DFT results

Task: estimate the transition-state theory on r2SCAN+rVV10 result for bis(tert-butylimido)bis(dimethylamido)molybdenum adsorbed on a full inhibitor layer of acetylacetone (enol) (bound by Hacac → C5H7O2* + ½ H2; 3.4 per nm²), less one molecule per cell, on bare TiN(100) surface (1.78 nm² slab cell, gas phase at 10 Pa) (remark: not checked against measurements; with estimated vibrations).
Answer: log10 of the equilibrium fractional coverage by the intact molecule, ignoring reactions (250 °C) -8.6

Q: What does transition-state theory on r2SCAN+rVV10 give for an individual Au adatom on monolayer graphene (remark: this method missed its lab check on barriers; only a scale, as the barrier is under 3 kT)?
A: The rate per path of hopping in the easiest direction (25 °C) is 2e+11 s⁻¹, the rate per path of hopping in the easiest direction (100 °C) is 2.5e+11 s⁻¹, the rate per path of hopping in the easiest direction (250 °C) is 3.2e+11 s⁻¹ and the rate per path of hopping in the easiest direction (400 °C) is 3.7e+11 s⁻¹.

Q: What does r2SCAN give for a free-standing 3.04 nm thick (110) film of NiAl (space group Pm-3m) (15 atomic layers, with 8.6 F atoms/nm² adsorbed in an ordered layer on the top face)?
A: The height of F above the film's highest atom is 1.25 Å and the shortest distance from adsorbed F to Al is 1.90 Å.

Task: estimate the ωB97M-V//ωB97X-D3(BJ) result for the gas-phase dissociative electron attachment e⁻ + ScF2 → ScF + F⁻ (remark: not checked against measurements; spin-contaminated).
Answer: thermochemical threshold energy at 0 K 3.04 eV

Task: estimate the r2SCAN+rVV10 result for tetragonal (P42/nmc) HfO2 with Al on 12.5% of the cation sites and compensating vacancies on 3.12% of the O sites, with the dopants clustered on neighbouring sites (supercell of Hf28Al4O62, σ_ij = 0 for all components) (remark: this method missed its lab check; the tetragonal cell is distorted, and is tetragonal only on average).
Answer: mean static permittivity (at fixed strain) 26.6, lowest principal static permittivity (at fixed strain) 17.2, middle principal static permittivity (at fixed strain) 28.1 and highest principal static permittivity (at fixed strain) 34.6

Q: What does B2GP-PLYP-D3(BJ)//ωB97X-D3(BJ) give for the gas-phase dissociative electron attachment e⁻ + AlHF → AlH⁻ + F (remark: not checked against measurements)?
A: The thermochemical threshold energy at 0 K is 5.19 eV.

Task: estimate the r2SCAN+rVV10 result for W(CO)6/Ir(111), clean surface (coverage 0.98 per nm², reacted: split into WC4O4 (on Ir) and 2 × CO (on Ir), 2 W-C bonds opened) (remark: this method missed its lab check; other products may be lower).
Answer: reactive adsorption energy from the gas (negative if exothermic) -4.63 eV

Q: What does ωB97M-V//ωB97X-D3(BJ) give for the gas-phase dissociative electron attachment e⁻ + GaMe2(CF3) → GaMe(CF3)⁻ + CH3 (remark: not checked against measurements)?
A: The thermochemical threshold energy at 0 K is 1.37 eV.

Task: estimate the r2SCAN+rVV10 result for the reaction O-Hf(NMe2)3* + H2O → O-Hf(NMe2)2(OH)* + HNMe2 (co-reactant's ligand exchange; following O-H* + Hf(NMe2)4 → O-Hf(NMe2)3* + HNMe2; the grafted Hf is bonded to two O of the surface) on hydroxylated m-ZrO2(-111) with 4.5 bridging OH groups per nm² (1.33 nm² supercell) (remark: not checked against measurements).
Answer: adsorption energy before reaction (negative if bound) -1.25 eV, reaction energy (from the separated reactants to the separated products) -0.72 eV, reaction energy (from the separated reactants to the separated products, at the best site found) -0.84 eV, reaction energy (from the separated reactants to the adsorbed products, before desorption) -0.98 eV and desorption energy of the gaseous product 0.26 eV

Task: estimate the ωB97M-V//PBE0-D3(BJ) result for the gas-phase reaction GaI3 + HF → GaFI2 + HI.
Answer: reaction enthalpy at 298 K 42.5 kJ/mol, Gibbs energy of reaction at 298 K and 1 bar 37 kJ/mol, Gibbs energy of reaction at 500 K and 1 bar 33 kJ/mol and Gibbs energy of reaction at 700 K and 1 bar 28 kJ/mol

Q: What does harmonic transition-state theory on RPBE//rev-vdW-DF2 give for the CH2NC(CH3)NC* + O* → CHNC(CH3)NC* + OH* step on the (111) surface of Rh?
A: The log10 of the forward rate constant in s⁻¹ (200 °C, per site at unit coverages) is 2.7, the log10 of the forward rate constant in s⁻¹ (300 °C, per site at unit coverages) is 4.5, the log10 of the forward rate constant in s⁻¹ (400 °C, per site at unit coverages) is 5.7 and the log10 of the backward rate constant in s⁻¹ (300 °C, per site at unit coverages) is 4.6.

Task: estimate the rev-vdW-DF2 result for Ru single atom on pristine 1H-phase TaS2 monolayer, free-standing (as adsorbed) (remark: the same calculation in r2SCAN+rVV10 missed its lab check).
Answer: distance from the sheet's mid-plane 1.73 Å